Simulation summary

compound, system, functional, remark, result
the reaction CH3CH2CH2CH2* → CH3CH2CH2CH* + H* on Al/Cu-terminated θ-CuAl2(101), -, r²SCAN+rVV10//rev-vdW-DF2, the same calculation in rev-vdW-DF2 missed its lab check, "forward barrier Ea,fwd, referenced to the adsorbed reactant 1.26 eV"
the reaction cyclo[CCHCHCHCH]* → cyclo[CCCHCHCH]* + H* on Si/Ti-terminated Ti5Si3(0001), -, optB88-vdW//rev-vdW-DF2, the same calculation in rev-vdW-DF2 missed its lab check; the program warned about an electronic state, "forward barrier Ea,fwd, referenced to the adsorbed reactant 0.34 eV"
"Si3H8* → SiH3SiH2SiH2* + H* on CoSi(100) (Co/Si-terminated) with 3.2 nm⁻² of preadsorbed N,N'-dimethylacetamidinate", "1.56 nm² cell, Me-amd: N,N'-dimethylacetamidinate", optB88-vdW//rev-vdW-DF2, the same calculation in rev-vdW-DF2 missed its lab check on clean surfaces' barriers; it may split as it lands; the layer has a lower arrangement that the search missed, "forward barrier Ea,fwd, referenced to the adsorbed reactant 0.55 eV"
the reaction SiCl2I2* → SiCl2I* + I* on Co/Si-terminated CoSi2(110), -, RPBE//rev-vdW-DF2, -, "forward barrier Ea,fwd, referenced to the adsorbed reactant 0.39 eV; transition-state energy relative to the gas-phase reactant 0.47 eV"
H2O* → OH* + H* on Ru(10-15) with 1.2 chd per nm², "1.69 nm² cell, chd: 1,3-cyclohexadiene", optB88-vdW//rev-vdW-DF2, the same calculation in rev-vdW-DF2 missed its lab check on clean surfaces' barriers, "forward barrier Ea,fwd, referenced to the adsorbed reactant 0.62 eV; transition-state energy relative to the separately adsorbed products 1.44 eV"
the reaction Hf(CH3OH)(MeCp)2N* → Hf(MeCp)2N* + CH3OH* on Hf/N-terminated HfN(100), -, optB88-vdW//rev-vdW-DF2, the same calculation in rev-vdW-DF2 missed its lab check, "forward barrier Ea,fwd, referenced to the adsorbed reactant 0.07 eV"
SiH3Cl* → SiH3* + Cl* on the Ni-terminated (100) surface of δ-Ni2Si (b < a < c setting) with 2.9 CH2CHCH2/nm² preadsorbed, cell cross-section 1.05 nm^2, r²SCAN+rVV10//rev-vdW-DF2, "the same calculation in rev-vdW-DF2 missed its lab check on clean surfaces' barriers; the layer rearranges into a higher form than its reference, and a lower one may exist; the barrier may be too high, as the path starts above the reactants' lowest state; the barrier may be too low, as DFT didn't follow the whole path", "forward barrier Ea,fwd, referenced to the adsorbed reactant 0.81 eV; transition-state energy relative to the separately adsorbed products 1.32 eV"
reaction Al(CH3CH(CH2)CH3)2(dmap)* → Al(CH3CH(CH2)CH3)(dmap)* + CH3CH(CH2)CH3* on Al-terminated Ni2Al3(10-11), dmap: 1-dimethylamino-2-propoxide, r²SCAN+rVV10//rev-vdW-DF2, the same calculation in rev-vdW-DF2 missed its lab check, "forward barrier Ea,fwd, referenced to the adsorbed reactant 0.36 eV; transition-state energy relative to the gas-phase reactant -1.70 eV"
AlCl3(ads) → AlCl2(ads) + Cl(ads) over EtCp-precovered (3.0 per nm²) Al/Ni-terminated NiAl(110), cell cross-section 1.64 nm^2, RPBE//rev-vdW-DF2, -, "forward barrier Ea,fwd, referenced to the adsorbed reactant 0.37 eV"
Ir(acac)3* decomposition to Ir(acac)2* and acac* over Ir(100), acac: acetylacetonate, r²SCAN+rVV10//rev-vdW-DF2, the same calculation in rev-vdW-DF2 missed its lab check; DFT didn't follow the whole path, "forward barrier Ea,fwd, referenced to the adsorbed reactant 1.71 eV; transition-state energy relative to the gas-phase reactant -2.21 eV"
"chlorine transfer from cyclo[C(CH3)(SiCl3)CHCHCHCH]* to the Si-terminated ZrSi2(021) surface (axes c < a < b), giving cyclo[C(CH3)(SiCl2)CHCHCHCH]* + Cl*", -, RPBE//rev-vdW-DF2, "the reactant is unbound in this method, so this means little", "forward barrier Ea,fwd, referenced to the adsorbed reactant 1.44 eV"
reaction Mo(C6H6)2* → Mo(cyclo[CCHCHCHCHCH])(C6H6)* + H* on Si-terminated tetragonal MoSi2(112) precovered with 4.8 H per nm², cell cross-section 1.65 nm^2, optB88-vdW//rev-vdW-DF2, the same calculation in rev-vdW-DF2 missed its lab check on clean surfaces' barriers; the surface itself rearranges, "forward barrier Ea,fwd, referenced to the adsorbed reactant 1.30 eV"
the reaction Si3H8* → SiH3SiH2* + SiH3* on Si-terminated MnP-type RhSi(011) (axes b < a < c) precovered with 10.1 F per nm², 1.58 nm² cell, rev-vdW-DF2, "this method missed its lab check on clean surfaces' barriers; the surface itself rearranges; the layer rearranges into a lower form than its reference; the layer has a lower arrangement that the search missed; counts from the reactant's rearranged layer; the top may be too high, as its layer is in a higher form than the reactant's; may include a further rebuilding of the surface; only an estimate, as no saddle converged", "forward barrier Ea,fwd, referenced to the adsorbed reactant 1.38 eV"
reaction Ni(CH2CHCH2)(Cp)* → Ni(CH2CHCH)(Cp)* + H* on Ni/Si-terminated NiSi(111) precovered with 2.6 N(CH3)2 per nm², cell cross-section 1.16 nm^2, RPBE//rev-vdW-DF2, "the layer rearranges into a higher form than its reference, and a lower one may exist; the barrier may be too low, as DFT didn't follow the whole path; the reactant is unbound in this method, so this means little", "forward barrier Ea,fwd, referenced to the adsorbed reactant 1.08 eV"
the reaction Rh(CH2CHCH2)(CO)2* → Rh(CO)2* + CH2CHCH2* on Rh(111) precovered with 7.9 O per nm², 1.01 nm² cell, optB88-vdW//rev-vdW-DF2, "the same calculation in rev-vdW-DF2 missed its lab check on clean surfaces' barriers; the layer rearranges into a higher form than its reference, and a lower one may exist; the search may have missed a lower arrangement of the layer; DFT didn't follow the whole path", "forward barrier Ea,fwd, referenced to the adsorbed reactant 1.83 eV; transition-state energy relative to the gas-phase reactant -0.24 eV; ΔΔE_TS (covered − clean, each vs. gas phase) 2.40 eV"
the reaction CH3CH* → CH3C* + H* on Al/Ru-terminated RuAl(110), -, r²SCAN+rVV10//rev-vdW-DF2, the same calculation in rev-vdW-DF2 missed its lab check; the saddle is mainly another motion than the bond's breaking; the slab's lower magnetic state isn't used, "forward barrier Ea,fwd, referenced to the adsorbed reactant 0.21 eV"
dissociation of adsorbed HCHO into adsorbed HCO and H on Mo(110) with 2.3 preadsorbed Cp ligands per nm², cell cross-section 1.75 nm^2, r²SCAN+rVV10//rev-vdW-DF2, the same calculation in rev-vdW-DF2 missed its lab check on clean surfaces' barriers, "forward barrier Ea,fwd, referenced to the adsorbed reactant 0.42 eV; transition-state energy relative to the separately adsorbed products 0.91 eV"
reaction Ti(N(CH3)2)2Cl2* → Ti(CH3NCH2)(N(CH3)2)Cl2* + H* on Si-terminated C54-TiSi2(111) precovered with 13.9 H per nm², cell cross-section 1.36 nm^2, RPBE//rev-vdW-DF2, "the surface itself rearranges; may include a further rebuilding of the surface; the reactant is unbound in this method, so this means little", "forward barrier Ea,fwd, referenced to the adsorbed reactant 1.55 eV"
Co(CH2CHCH2)(CO)3* → Co(CO)3* + CH2CHCH2* on Co(0001), -, optB88-vdW//rev-vdW-DF2, the same calculation in rev-vdW-DF2 missed its lab check; a ligand is bound by another atom than usual; it probably has a faster way to split, "forward barrier Ea,fwd, referenced to the adsorbed reactant 0.27 eV"
surface reaction Al(CH3)ClI* → Al(CH3)I* + Cl* on aluminum-terminated D023-ZrAl3(110), -, RPBE//rev-vdW-DF2, -, "forward barrier Ea,fwd, referenced to the adsorbed reactant 0.09 eV; transition-state energy relative to the gas-phase reactant -1.03 eV"
"surface Al(CH3)3 splitting into Al(CH3)2 and CH3, all adsorbed, on Al/Co-terminated CoAl(110) precovered with 6.6 CH3 per nm²", cell cross-section 0.91 nm^2, rev-vdW-DF2, "this method missed its lab check on clean surfaces' barriers; the layer rearranges into a higher form than its reference, and a lower one may exist; only an estimate, as no saddle converged; DFT didn't follow the whole path", "forward barrier Ea,fwd, referenced to the adsorbed reactant 1.70 eV; transition-state energy relative to the gas-phase reactant 1.16 eV"